| crystal | system | theory | remark | adsorption free energy in the harmonic approximation at 200 °C and 10 Pa [eV] | adsorption free energy in the harmonic approximation at 300 °C and 10 Pa [eV] | adsorption free energy in the harmonic approximation at 400 °C and 10 Pa [eV] |
|---|---|---|---|---|---|---|
| SiHF₃* on Mo(321) | - | r²SCAN+rVV10//rev-vdW-DF2 | the same calculation in rev-vdW-DF2 missed its lab check on binding energies; some starts fell apart, so it may be short-lived | 0.57 | 0.79 | 1.01 |
| CH₃CHNCH₃* on Ru(101̄1) | - | optB88-vdW//rev-vdW-DF2 | the same calculation in rev-vdW-DF2 missed its lab check on binding energies | -0.78 | -0.49 | -0.20 |
| MoCl₃* on tetragonal MoSi₂(110) (Mo/Si termination) | - | RPBE//rev-vdW-DF2 | the same calculation in rev-vdW-DF2 missed its lab check on binding energies | -1.67 | -1.38 | -1.10 |
| Al(CH₂CHCH₂)(CH₃)₂ adsorbed on the Al/Co-terminated CoAl(110) surface | - | rev-vdW-DF2 | this method missed its lab check on binding energies; a bond is so stretched that an adsorbate may be little more than its pieces; some starts fell apart, so it may be short-lived | -1.31 | -1.02 | -0.74 |
| cyclo[CH2CH2CH2CH2CHCH] adsorbed on Si-terminated tetragonal WSi2(112) | - | optB88-vdW//rev-vdW-DF2 | the same calculation in rev-vdW-DF2 missed its lab check on binding energies | 0.02 | 0.30 | 0.58 |
| C₂H₆* on Si-terminated TiSi₂(021) (C49 phase, cell with a < c < b) | - | r²SCAN+rVV10//rev-vdW-DF2 | the same calculation in rev-vdW-DF2 missed its lab check on binding energies | 0.73 | 0.91 | 1.08 |
| adsorbed SiCl₂F₂ on Si-terminated CoSi₂(111) | - | r²SCAN+rVV10//rev-vdW-DF2 | the same calculation in rev-vdW-DF2 missed its lab check on binding energies | 0.86 | 1.09 | 1.33 |
| AlF₂I adsorbed on the Al/Ir-terminated IrAl(110) surface | - | rev-vdW-DF2 | this method missed its lab check on binding energies; a pose with a barely broken bond is lower; some starts fell apart, so it may be short-lived | -1.28 | -1.01 | -0.74 |
| Rh(EtCp)(chd) adsorbed on Rh(111) | chd: 1,3-cyclohexadiene | r²SCAN+rVV10//rev-vdW-DF2 | the same calculation in rev-vdW-DF2 missed its lab check on binding energies; the slab's lower magnetic state isn't used | -0.59 | -0.31 | -0.04 |
| CO adsorbed on the Al/Sc-terminated Al₃Sc(111) surface | - | r²SCAN+rVV10//rev-vdW-DF2 | the same calculation in rev-vdW-DF2 missed its lab check on binding energies; some starts fell apart, so it may be short-lived | -0.04 | 0.17 | 0.39 |
| Cu(hfac)(vtms) adsorbed on Al-terminated θ-CuAl2(001) | hfac: hexafluoroacetylacetonate, vtms: vinyltrimethylsilane, SiC5H12 | rev-vdW-DF2 | this method missed its lab check on binding energies | -1.84 | -1.52 | -1.21 |